NaZn$_4$As$_3$ (R$\bar{3}$m, #166), electron transport by HSE06+SOC -> S at carrier concentration 1e+18 cm⁻³ and T = 900 K -369 μV K⁻¹, S at carrier concentration 1e+19 cm⁻³ and T = 900 K -446 μV K⁻¹, S at carrier concentration 1e+20 cm⁻³ and T = 900 K -262 μV K⁻¹, S at carrier concentration 1e+21 cm⁻³ and T = 900 K -84 μV K⁻¹